First-principles data

Calculations on Al6PAs3Sb2 (space group Pmm2, orthorhombic) (+1.2% [010] uniaxial strain) with LDA yield an E_strain of 1.012 meV/atom and a σ_uniaxial (tensile > 0) of 1.155 GPa. With PBEsol, we obtain for TiBaO3 (space group Amm2, orthorhombic) (+1.5% (010) biaxial strain) an E_strain of 5.234 meV/atom and a mean in-plane stress σ_∥ (positive = tensile) of 4.583 GPa. Calculations on Ti5ZrN6 (space group C2/m, monoclinic) (+1.2% [010] uniaxial strain) with PET-OMAD-S (machine-learned potential) yield an E_strain of 1.455 meV/atom and a σ_uniaxial (tensile > 0) of 3.970 GPa. With SevenNet-l3i5 (machine-learned potential), we obtain for γ-MgH2 (space group Pbcn, orthorhombic) (-2% (001) biaxial strain) an E_strain of 2.235 meV/atom and a mean in-plane stress σ_∥ (positive = tensile) of -1.834 GPa. Calculations on FeCrO3 (space group R32, rhombohedral) (+0.75% (11-20) biaxial strain) with PET-OMat-S (machine-learned potential) yield an E_strain of 1.165 meV/atom and a mean in-plane stress σ_∥ (positive = tensile) of 2.369 GPa. With PBE+D3(BJ), we obtain for ScB7N8 (space group Cm) (+1% uniaxial strain along [010]) an E_strain of 1.955 meV/atom and a σ_uniaxial (tensile > 0) of 6.826 GPa. Calculations on CuCoTe4 (space group P21/c, monoclinic) (+1.5% (001) biaxial strain) with PET-OMAD-S (machine-learned potential) yield an E_strain of 3.757 meV/atom and a mean in-plane stress σ_∥ (positive = tensile) of 1.812 GPa. Calculations on W2ZrHfP4 (space group Pmm2, orthorhombic) (-0.75% (010) biaxial strain) with r2SCAN yield an E_strain of 1.960 meV/atom and a mean in-plane stress σ_∥ (positive = tensile) of -2.566 GPa. With PBEsol, we obtain for AlGa3N4 (space group Pm, monoclinic) (-1.5% (001) biaxial strain) an E_strain of 6.334 meV/atom and a mean in-plane stress σ_∥ (positive = tensile) of -6.030 GPa. Calculations on ZnHg2Cd2Te5 (space group R3m, rhombohedral) (-0.75% (0001) biaxial strain) with Stillinger-Weber (force field) yield an E_strain of 0.927 meV/atom and a mean in-plane stress σ_∥ (positive = tensile) of -0.617 GPa. With r2SCAN, we obtain for Pb2SnSeTe2 (space group P-3m1, trigonal) (-1.2% [11-20] uniaxial strain) an E_strain of 0.814 meV/atom and a σ_uniaxial (tensile > 0) of -0.658 GPa. With MACE-MPA-0 (machine-learned potential), we obtain for ReCrSr2O6 (space group Fm-3m, cubic) (+0.5% (001) biaxial strain) an E_strain of 0.498 meV/atom and a mean in-plane stress σ_∥ (positive = tensile) of 1.263 GPa.